At the r2SCAN+SOC level, a (101)-oriented surface of Nb2Cu (space group I4/mcm, no. 140) (t_film = 9.5 Å) shows a WF of 4.13 eV.

At the DFT (LDA) level, a (100)-oriented surface of TaNiGe (space group Pnma, no. 62) (t_film = 9.3 Å) shows a WF of 4.84 eV.

According to rev-vdW-DF2, a (100)-oriented surface of HfAuAg (space group P4/nmm, no. 129) (t_film = 10.3 Å) has a WF of 4.11 eV.

At the optPBE-vdW level, a (110)-oriented surface of ordered Mg2.5Zn0.5Cu2 (space group P4/mmm, no. 123) (t_film = 8.8 Å) (remark: doubtful: the differences between the cells may be largely numerical noise or rounding) shows a WF of 3.97 eV.

According to DFT (LDA), a film, in (11-20) orientation, of Zr3C (t ≈ 8 Å, outermost Zr atoms replaced with Ta) has a WF of 3.38 eV.

According to HSE12s, a (11-20)-oriented surface of MgLaNi2Ga2 (space group P-3m1, no. 164) (t_film = 4.2 Å) has a WF of 3.67 eV.

According to DFT (PBEsol), a (001)-oriented surface of Bi3Te2Se2 (space group C2/m, no. 12) (t_film = 14.8 Å) has a WF of 4.05 eV.

At the r2SCAN+SOC level, a (100)-oriented surface of HfPtPdCu (space group I-4m2, no. 119) (t_film = 5.9 Å) shows a WF of 4.40 eV.

At the DFT (PBEsol) level, a (101)-oriented surface of Zr2Ir (space group I4/mcm, no. 140) (t_film = 4.3 Å) shows a WF of 3.69 eV.

According to DFT (r2SCAN), a (110)-oriented surface of ScPt2Zn (space group P4/mmm, no. 123) (t_film = 4.7 Å) (remark: doubtful) has a WF of 4.14 eV.

According to vdW-DF3-opt1, a (010)-oriented surface of CoAl2Si2 (space group C2/m, no. 12) (t_film = 7.3 Å) has a WF of 4.85 eV.

According to DFT (PBEsol), the (100) surface of YNi2Al2 (space group I4/mmm) (6.0 Å film) has a WF of 3.98 eV.